DFT results

When the point defect Ga_B in hexagonal aluminum diboride (P6/mmm) (1 out of 48) is calculated with DFT (r2SCAN), the electronic density of states near the Fermi level (within about 0.4 eV) is 0.122 states/eV per atom.
We ran hybrid DFT (HSE06) on rhombohedral Mg3Pd3In (R-3m) and found that its electronic density of states near the Fermi level (within about 0.4 eV) is 0.290 states/eV per atom.
When the point defect In_Si in Cr3Si-type trimolybdenum silicide (12.5% In doping) is calculated with r²SCAN+D3(BJ)-ATM, the electronic density of states near the Fermi level (within about 0.4 eV) is 0.466 states/eV per atom.
We ran DFT (PBEsol) on a neutral Se-on-S antisite in Hf4SeS (P-6m2) (24-atom cell) and found that its electronic density of states near the Fermi level (within about 0.4 eV) is 0.458 states/eV per atom.
When the neutral point defect V_Sc in trigonal Sc3MnAl3Si2 (P31m) (supercell of 27 atoms) is calculated with DFT (PBEsol) (remark: not the ground state), the electronic density of states near the Fermi level (within about 0.4 eV) is 0.517 states/eV per atom, the spin polarization near E_F is -43.16 % and the largest single-site spin moment (m_max) is 2.584 μB.
When A15 Mo3Ir is calculated with AM05, the electronic density of states near the Fermi level (within about 0.4 eV) is 1.036 states/eV per atom.
We ran DFT (r2SCAN) on triclinic K2N2F (P-1) and found that its electronic density of states near the Fermi level (within about 0.4 eV) is 0.379 states/eV per atom.
We ran optPBE-vdW on the neutral point defect V_Mg in monoclinic Mg2La3In4 (C2/m) (supercell of 36 atoms) and found that its electronic density of states near the Fermi level (within about 0.4 eV) is 0.717 states/eV per atom.
We ran DFT (PBEsol) on the point defect Nb_Ti in cubic Ti6Pt7Al16 (Fm-3m) (1 out of 6) and found that its electronic density of states near the Fermi level (within about 0.4 eV) is 0.357 states/eV per atom.
We ran DFT (r2SCAN) on the neutral point defect V_Te in orthorhombic In5Bi2Te (Fmm2) (supercell of 32 atoms) and found that its electronic density of states near the Fermi level (within about 0.4 eV) is 0.456 states/eV per atom.
We ran DFT (PBEsol) on In substituting for Al (next to 6 Al, 2 Cu, 4 Ni and 2 Pt) in PtNi2Cu3Al6 (I4mm) (4.17% In) and found that its electronic density of states near the Fermi level (within about 0.4 eV) is 0.282 states/eV per atom.
When monoclinic tungsten diarsenide (C2/m) is calculated with hybrid DFT (HSE06), the electronic density of states near the Fermi level (within about 0.4 eV) is 0.257 states/eV per atom.
When La6Pd9Au3Si2Sb10 (P1) (middle pair) is calculated with DFT (r2SCAN), the electronic density of states near the Fermi level (within about 0.4 eV) is 0.345 states/eV per atom.
We ran DFT (PBEsol) on the point defect Pb_Bi in cubic Ti6ZnBi (Pm-3) (1 out of 4) and found that its electronic density of states near the Fermi level (within about 0.4 eV) is 1.363 states/eV per atom.
When the neutral point defect V_Cu in monoclinic Sr3Au4Cu2 (C2/m) (supercell of 27 atoms) is calculated with r²SCAN+rVV10, the electronic density of states near the Fermi level (within about 0.4 eV) is 0.369 states/eV per atom.
When orthorhombic Hf6In5Sb (Cmmm) is calculated with r²SCAN+SOC, the electronic density of states near the Fermi level (within about 0.4 eV) is 0.566 states/eV per atom.
We ran AM05 on the point defect Pt_Pd in trigonal Ir5Pd (P-3m1) (25% Pt doping) and found that its electronic density of states near the Fermi level (within about 0.4 eV) is 1.004 states/eV per atom.
When hexagonal Ti3Rh2In3 (P-62m) is calculated with r²SCAN+SOC, the electronic density of states near the Fermi level (within about 0.4 eV) is 0.583 states/eV per atom.
When hexagonal SrNiCuSi (P-6m2) is calculated with DFT (LDA), the electronic density of states near the Fermi level (within about 0.4 eV) is 0.500 states/eV per atom.
When the point defect Pd_Nb in cubic NbRh3 (Pm-3m) (12.5% Pd doping) is calculated with DFT (PBEsol), the electronic density of states near the Fermi level (within about 0.4 eV) is 0.824 states/eV per atom.
We ran BEEF-vdW on the neutral point defect V_Ga (site 2 of 4) in tetragonal Sc2TiGa9 (P4/mmm) (supercell of 24 atoms) and found that its electronic density of states near the Fermi level (within about 0.4 eV) is 0.398 states/eV per atom.
When tetragonal Rh2Ag3AuZn6 (I4mm) is calculated with DFT (r2SCAN), the electronic density of states near the Fermi level (within about 0.4 eV) is 0.245 states/eV per atom, the polycrystalline shear modulus in the Voigt-Reuss-Hill approximation is 44.48 GPa, the isotropic Young's modulus in the Voigt–Reuss–Hill (VRH) scheme is 119.5 GPa, the formation energy referenced to the P4/mmm phases of RhAu2Zn3 and RhAg2Zn3 is -8.188 meV/atom, the isotropic Poisson ratio (VRH) is 0.344 and the longitudinal acoustic velocity (polycrystalline average) is 4.225 km s⁻¹.
When tetragonal iron(II,III) oxide (I41/amd) is calculated with TASK, the electronic density of states near the Fermi level (within about 0.4 eV) is 0.488 states/eV per atom, the spin polarization near E_F is -100 % and the largest single-site spin moment (m_max) is 4.123 μB. Experiment gives Fe3O4 (Fd-3m) an ordered moment of 3.7 μB (powder, for Fe, 298 K, B (octahedral) site, room temperature uncertain).
We ran LAK on hexagonal Nb3S4 (P63/m) and found that its electronic density of states near the Fermi level (within about 0.4 eV) is 0.403 states/eV per atom.
We ran DFT (r2SCAN) on the point defect Ni_Cu in tetragonal NbRh2Cu (P4/mmm) (1 out of 8) and found that its electronic density of states near the Fermi level (within about 0.4 eV) is 0.297 states/eV per atom.
We ran WC on Al substituting for Ga in CaPtPdGa2 (I-4m2) (1 in 10) and found that its electronic density of states near the Fermi level (within about 0.4 eV) is 0.497 states/eV per atom.
We ran DFT (r2SCAN) on the point defect Sc_Mn in tetragonal manganese aluminum (P4/mmm) (1 out of 16) and found that its electronic density of states near the Fermi level (within about 0.4 eV) is 0.537 states/eV per atom, its spin polarization near E_F is -38.45 %, its net spin magnetization integrated over the cell is 39.12 μB and its largest single-site spin moment (m_max) is 2.941 μB.
When the neutral point defect V_Sc (11-fold site) in tetragonal Sc5Sn2Sb (I4/mcm) (supercell of 32 atoms) is calculated with r²SCAN+SOC (remark: doubtful: the average over energy may be far from the value at the Fermi level itself, and can even change the other way), the electronic density of states near the Fermi level (within about 0.4 eV) is 1.004 states/eV per atom.
We ran hybrid DFT (HSE06) on trigonal AuIn2 (P31m) and found that its electronic density of states near the Fermi level (within about 0.4 eV) is 0.343 states/eV per atom.
We ran DFT (LDA) on the point defect Pb_Ta in 2H-tantalum disulfide (P63/mmc) (1 out of 8) (remark: doubtful: the cells may differ in a second way, such as a distortion that only some of them made, so their differences needn't come from the stated change) and found that its electronic density of states near the Fermi level (within about 0.4 eV) is 0.630 states/eV per atom.
When rhombohedral Zr4P3S (R-3m) is calculated with HSEsol, the electronic density of states near the Fermi level (within about 0.4 eV) is 0.364 states/eV per atom.
We ran HSE12s on the point defect Ga_Sn in orthorhombic Zr5SnGe2 (Fmmm) (1 out of 4) and found that its electronic density of states near the Fermi level (within about 0.4 eV) is 0.784 states/eV per atom.